Simulation summary

NiCp2 adsorbed on α-cristobalite SiO2(101) with 2.4 OSiMe3 and 2.4 OH per nm², coverage 0.61 per nm², intact; r2SCAN+rVV10 (remark: one of several forms of this termination; at best metastable, as a reacted form is lower in r2SCAN+rVV10); deformation energy of the surface 0.02 eV; deformation energy of the adsorbate 0.00 eV; interaction energy of the deformed adsorbate and surface -0.48 eV; nonlocal dispersion term of the adsorption energy -0.35 eV
NbCl5 adsorbed on Si(100)-(2×1), with one OH and one H on each dimer, and every OH on the same side of the row, coverage 0.85 per nm², intact; r2SCAN+rVV10; deformation energy of the surface 0.31 eV; deformation energy of the adsorbate 0.43 eV; interaction energy of the deformed adsorbate and surface -2.13 eV; nonlocal dispersion term of the adsorption energy -0.48 eV; zero-point energy change on adsorption 0.02 eV; highest harmonic wavenumber of the adsorbate 412 cm-1
fluorinated α-Al2O3(0001) (15.3 bridging F/nm²) with adsorbed N2, coverage 0.73 × 10¹⁴ cm⁻², molecular state; r2SCAN+rVV10; deformation energy of the surface 0.00 eV; deformation energy of the adsorbate 0.00 eV; interaction energy of the deformed adsorbate and surface -0.10 eV; nonlocal dispersion term of the adsorption energy -0.08 eV; zero-point energy change on adsorption 0.01 eV; highest harmonic wavenumber of the adsorbate 2429 cm-1